Within BEEF-vdW, In2SnGeGa2Te6 [Amm2] is found to have a D(E) averaged from about 0.4 eV below to about 0.4 eV above EF of 0.453 states/eV per atom and a mixing energy relative to InGeGaTe3 and InSnGaTe3 in the I4mm structure of 3.692 meV atom⁻¹.